First-principles data

We ran r²SCAN+rVV10 on silicon-doped wurtzite AlN (18.8% of the cation sites) with 6.25% compensating cation vacancies (no applied stress, one SQS realization with cell contents Al36Si9N48, uniformly poled (one domain)) (remark: this method missed its lab check) and found that its piezoelectric constant d33 is 5.6 pm/V, its piezoelectric constant d31 is -2.2 pm/V, its piezoelectric constant d15 is -2.6 pm/V and its piezoelectric constant d33,f of a clamped film (along c) is 4.30 pm/V.
When the gas-phase ligand exchange NbCl5 + SiH2Cl2 → NbHCl4 + SiHCl3 is calculated with transition-state theory with Eckart tunneling on ωB97M-V//ωB97X-D3(BJ) (remark: not checked against measurements), the log10 of the reaction probability per collision (100 °C, high-pressure limit) is -14.7, the log10 of the reaction probability per collision (200 °C, high-pressure limit) is -12.8, the log10 of the reaction probability per collision (300 °C, high-pressure limit) is -11.5 and the log10 of the reaction probability per collision (400 °C, high-pressure limit) is -10.6.
We ran PBEsol on rescaled r²SCAN geometries on a self-supporting film (orientation (110), thickness 0.67 nm) of molybdenum (space group Im-3m, cubic) (thickness: 3 atomic layers, top-side adsorbate: ordered F at 7.1 atoms/nm², temperature: 300 K, transport direction: [1-1-1]) (remark: not checked against measurements) and found that its ballistic conductance per width (Fermi level shifted by -0.2 eV) is 10.9 G₀/nm, its ballistic conductance per width (Fermi level shifted by -0.1 eV) is 9.20 G₀/nm, its ballistic conductance per width (Fermi level shifted by +0.1 eV) is 9.38 G₀/nm and its ballistic conductance per width (Fermi level shifted by +0.2 eV) is 10.8 G₀/nm.
We ran r²SCAN + T-matrix and Boltzmann transport on a substitutional Mn impurity at the Al site in alpha-alumina (1 × 10^20 defects per cm^3, each with charge -1 and 5 unpaired electrons, no scattering by free carriers, mean over crystal directions) (remark: this method missed its lab check on dopants that give free carriers; the defect's scattering is probably a little low; leaves out scattering by the defect's spin or reorientation) and found that its reduction of the lattice thermal conductivity at 300 K is 19 % and its added thermal resistivity at 300 K is 5.8 m K/kW.
When the reaction SiCl* → Cl* + Si* on Ni/Si-terminated NiSi(010) (axes b < a < c) is calculated with optB88-vdW//rev-vdW-DF2 (remark: the same calculation in rev-vdW-DF2 missed its lab check; the saddle is mainly another motion than the bond's breaking), the activation barrier from the adsorbed reactant is 0.48 eV.
We ran harmonic transition-state theory on rev-vdW-DF2 on the reaction CH3C(CH3)O* → CH3CCH3* + O* on N/Ti-terminated TiN(100) (remark: this method missed its lab check on barriers) and found that its log10 of the forward rate constant in s⁻¹ (200 °C) is 5.2, its log10 of the forward rate constant in s⁻¹ (300 °C) is 6.7, its log10 of the forward rate constant in s⁻¹ (400 °C) is 7.7, its log10 of the backward rate constant in s⁻¹ (300 °C, per site at unit coverages) is 10.8 and its log10 of the reaction probability per collision from the gas (300 °C) is -3.7.
We ran r²SCAN + T-matrix and Boltzmann transport on a H interstitial in wurtzite beryllium oxide (space group P6_3mc, hexagonal) (defects of charge +1 at 1×10²⁰ cm⁻³, 300 K, single-mode relaxation time approximation, no scattering by free electrons or holes) (remark: this method missed its lab check on dopants that give free carriers; the defect's scattering is probably a little low; rough, as an atom is too loosely held to be harmonic) and found that its phonon frequency (below which 50% of the heat is carried) is 10 THz and its phonon mean free path (below which 50% of the heat is carried) is 44 nm.
We ran DFT-r2SCAN on layered hexagonal (held flat) AlN with Zn on 6.25% of the cation sites and W on 2.08% of the cation sites (stress-free, one quasi-random Al44Zn3WN48 cell) (remark: not checked against measurements) and found that its energy relative to the wurtzite phase is 215.4 meV per formula unit.
We ran r²SCAN+rVV10 on 2D GeS (monolayer, SnS prototype) (armchair lattice constant changed by -2%, zigzag unchanged, internal coordinates relaxed from a polar input structure) (remark: not checked against measurements) and found that its valence band maximum relative to the vacuum above (at Γ) is -5.268 eV and its conduction band minimum relative to the vacuum above (at Γ) is -3.390 eV.
When a neutral F atom interacting with a neutral Cr atom in vacuum (lowest state found, classical two-body scattering using the repulsive portion of V(R), COM collision energy) is calculated with scalar-relativistic MP2 (remark: not checked against measurements), the momentum-transfer cross section (at 100 eV) is 2.17 Å², the momentum-transfer cross section (at 300 eV) is 1.23 Å² and the momentum-transfer cross section (at 1000 eV) is 0.617 Å².
When an O atom (bonded to 1 Ga and 2 Zn; 2.57 Å from the defect) at interstitial H (charge +1; as a hydroxyl; nearest metals Ga at 2.4 Å, Ga at 2.4 Å, Zn at 2.4 Å, Ga at 2.7 Å and Zn at 2.8 Å) in a-InGaZnO (In:Ga:Zn = 1:2:1) is calculated with HSE06 on r²SCAN geometries (remark: such values missed their lab check; a learned potential made the glass), the quadrupole coupling C_Q of ¹⁷O is 5.81 MHz.
When calcium-doped HfO2, antipolar orthorhombic phase (Pbca), 3.12% of cation sites doped, 1.56% of oxygen sites vacant as compensation (in-plane cell vectors of the polar phase's (111) plane scaled by -2% biaxial strain, own orientation of lowest energy, one special quasi-random Hf31CaO63 cell) is calculated with r²SCAN+rVV10, the effective coordination number of Ca is 5.9, the mean bond length of Ca is 2.278 Å, the effective coordination number of Hf is 6.7, the mean bond length of Hf is 2.117 Å, the effective coordination number of O is 3.4 and the mean bond length of O is 2.118 Å.
When a substitutional Re impurity at the Zr site in ferroelectric orthorhombic zirconia is calculated with DFT-HSE06, the distance from the Re atom to its nearest neighbour, O (charge 0) is 1.98 Å, the displacement of the Re atom from the lattice site (charge 0) is 0.29 Å, the distance from the Re atom to its nearest neighbour, O (charge -1) is 2.02 Å, the displacement of the Re atom from the lattice site (charge -1) is 0.43 Å, the distance from the Re atom to its nearest neighbour, O (charge -3) is 2.05 Å and the displacement of the Re atom from the lattice site (charge -3) is 0.72 Å.
We ran DFT-r2SCAN on monoclinic ZrO2 (space group P21/c) with 6.25% Ge on the cation sublattice, the dopants stacked plane by plane in adjacent cation planes perpendicular to the c axis of the polar phase (Zr30Ge2O64 supercell, zero stress) (remark: not checked against measurements) and found that its energy relative to the polar Pca21 phase is -42.7 meV per formula unit.
We ran transition-state theory on rev-vdW-DF2//r²SCAN+rVV10 on bis(cyclopentadienyl)cobalt adsorbed on a full inhibitor layer of bis(dimethylamino)dimethylsilane (bound by SiMe2(NMe2)2 + H* → SiC4H12N* + C2H7N; 2.1 per nm²) on amorphous SiO2 with 4.1 OH per nm² (1.45 nm² cell) (remark: not checked against measurements; one patch of a glass that a learned potential made; the slab has a lower form; with estimated vibrations) and found that its Arrhenius activation energy of molecular desorption (250 °C) is 0.58 eV, its log10 of the rate constant of molecular desorption in s⁻¹ (150 °C) is 9.3, its log10 of the rate constant of molecular desorption in s⁻¹ (250 °C) is 10.6 and its log10 of the rate constant of molecular desorption in s⁻¹ (350 °C) is 11.5.
We ran r²SCAN+rVV10//rev-vdW-DF2 on the splitting of adsorbed Ta(CH3)3Cl2 into adsorbed Ta(CH2)(CH3)2Cl2 and one hydrogen adatom on the nitrogen-terminated (10-11) plane of epsilon-phase TaN (remark: this method puts whole depositions too far uphill) and found that its reaction energy (each species adsorbed separately) is -1.35 eV.
When an O vacancy near the interface of amorphous Al2O3 on ZnO(11-20) (2.3 Å into the ZnO from interface 1, total charge +1, reaction: H in the O vacancy → the vacancy + H on a nearby anion) is calculated with r²SCAN + transition-state theory with a kT/h prefactor (remark: one path at one site in one model; the products have a lower arrangement; not checked against measurements), the log10 of the zero-point-corrected reverse rate per second (at 125 °C) is 10.0 and the log10 of the zero-point-corrected reverse rate per second (at 400 °C) is 11.4.
When Ru on Si's site in MoSi2 (space group I4/mmm) is calculated with DFT-r2SCAN (remark: not checked against measurements), the formation energy relative to that of Ru's most stable site (extreme Mo-rich limit, where a native defect costs no energy) is 0.00 eV, the formation energy relative to that of Ru's most stable site (extreme Si-rich limit, where a native defect costs no energy) is 8.30 eV and the formation energy relative to that of Ru's most stable site (chemical potentials midway between their two extremes) is 3.87 eV.
We ran HSE06-D3(BJ)//r²SCAN+rVV10 with a CCSD(T) cluster correction on the reaction SiH3CH3(g) + H* → SiH2CH3* + H2(g) (exchange with a surface group; the molecule's Si atom gives one of its own H atoms to the leaving group, and takes the surface's) at a surface Si atom on H-terminated Si(110) (slab area 1.25 nm² per cell) (remark: not checked against measurements) and found that its adsorption energy before reaction (negative if bound) is -0.24 eV, its reaction energy (from the separated reactants to the separated products) is -0.04 eV, its reaction energy (from the separated reactants to the adsorbed products, before desorption) is -0.08 eV and its desorption energy of the gaseous product is 0.04 eV.
When an additional ruthenium atom in the amorphous La2O3 matrix (charge state +4, EF at midgap, averaged over the lowest-energy site of each cell) is calculated with DFT-r2SCAN (remark: not checked against measurements; a learned potential made the glass; the glass settled further in some cells), the solution energy (against bulk Ru) is 2.25 eV and the solution energy (against a free Ru atom) is -4.03 eV.
We ran rev-vdW-DF2//r²SCAN+rVV10 on the reaction [C4H10O3P]H* + MoCl5 → [C4H10O3P]MoCl4* + HCl at a full inhibitor layer of butylphosphonic acid (bound by BuPO3H2 → PC4H10O3* + ½ H2; 5.4 per nm²) on bare W(110) (1.48 nm² cell) (remark: not checked against measurements; from a constrained structure, not a true saddle; the adsorbed precursor is ionized, so this holds only at about one per cell) and found that its activation barrier (from the adsorbed state) is 2.81 eV.
When ZrO2:La (6.25 cat%) in the monoclinic P21/c phase with compensating V_O on 1.56% of sites (in-plane cell vectors of the polar phase's (001) plane scaled by +1% biaxial strain, own orientation of lowest energy, one special quasi-random Zr30La2O63 cell) is calculated with DFT (LDA) (remark: not checked against measurements), the shortest edge of the pseudocubic cell is 5.092 Å, the middle edge of the pseudocubic cell is 5.210 Å and the longest edge of the pseudocubic cell is 5.291 Å.
When a Ga atom (bonded to 4 O; 3.40 Å from the defect) at an O vacancy holding one H (charge -1; as H on metal; the missing O was bonded to 2 Ga and 1 Zn; nearest metals Zn at 1.2 Å, Ga at 1.8 Å, Ga at 2.2 Å, Zn at 3.1 Å and Zn at 3.6 Å) in a-InGaZnO (In:Ga:Zn = 1:3:2) is calculated with DFT-r2SCAN (remark: not checked against measurements; a learned potential made the glass; metals trap two of the electrons, and in HSE06 such forms are almost never as stable as charge +1; includes a lasting rearrangement of the glass; without the cell's charged background, about 0.2 eV higher per unit of positive charge; with the core hole its sign may differ), the initial-state Ga 1s binding-energy shift (relative to its element's mean in the defect-free film) is 0.20 eV and the initial-state Ga 1s binding-energy shift (relative to the same atom without the defect) is 0.45 eV.
When adsorbed CH3CHCH on Al/Ir-terminated IrAl(110) is calculated with rev-vdW-DF2, the net Bader charge on the adsorbate is -0.49 e, the work function change on adsorption (one adsorbate per 1.02 nm²) is -0.52 eV and the highest harmonic wavenumber of the adsorbate is 3015 cm-1.